Simulation summary

[r2SCAN] VW₂ReB₄ in Pmm2, #25: modulus of rigidity (G) = 200 GPa, E-modulus = 504 GPa
[r2SCAN] GdCoSi2 in Cmcm: modulus of rigidity (G) = 67 GPa, E-modulus = 172 GPa
[r2SCAN] C16 Zr₂Rh: modulus of rigidity (G) = 9 GPa, E-modulus = 25 GPa
[r2SCAN] Ra2CeO4 in I4/mmm: modulus of rigidity (G) = 38 GPa, E-modulus = 101 GPa
[r2SCAN] GdRu2CP in Cmcm: modulus of rigidity (G) = 86.5 GPa, E-modulus = 227 GPa
[r²SCAN+rVV10] Tl₂Sn₂S₅ in C2/c, #15: modulus of rigidity (G) = 15 GPa, E-modulus = 40 GPa
[PBE] Hf₂B₂C in R3̄m, #166: modulus of rigidity (G) = 211.7 GPa, E-modulus = 490 GPa
[r2SCAN] CoB in Cmcm, #63: modulus of rigidity (G) = 164.2 GPa, E-modulus = 420 GPa
[r2SCAN] LaMg2Ni7B2 in R-3m: modulus of rigidity (G) = 61 GPa, E-modulus = 159 GPa
[r2SCAN] Pt, non-spin-polarized: modulus of rigidity (G) = 50 GPa, E-modulus = 142 GPa; vs observed: Pt (Fm-3m): shear modulus = 63.12 GPa (298 K, quasi-isotropic); Pt (fcc, Fm-3m): Young's modulus = 170 GPa (293 K)
[PBE] PrBe₂Si₂ in I4/mmm, #139: modulus of rigidity (G) = 33 GPa, E-modulus = 88 GPa
[r²SCAN+rVV10] K₂ZnI₄ in P2₁, #4: modulus of rigidity (G) = 6 GPa, E-modulus = 15 GPa